Calculated properties

an independent-particle absorption spectrum (r2SCAN, shifted to HSE06's gap) gives ZnMg3O4 (I4/mmm) (gap: HSE06, wavelength: 589, thickness: 500) a reciprocal dispersive power of 51.1.

an independent-particle absorption spectrum (r2SCAN+rVV10, shifted to G0W0's gap) gives WAl2O6 (P-31m) a reciprocal dispersive power of 21.8, a variation of the optical absorption onset with polarisation of 0.00 eV, a maximum theoretical power conversion efficiency (PCE) of a solar absorber layer 500 nm thick of 0.0 %, an absorption coefficient at 230 nm of 83.50 per μm, a birefringence at 230 nm of 1.280 and a refractive index at 230 nm of 2.58.